BaIn₂ (space group P6/mmm)
functional: PBEsol
average volume per atom: 35 Å³/atom

NiAl₄Ge (space group P4/mmm)
functional: LAK
average volume per atom: 17 Å³/atom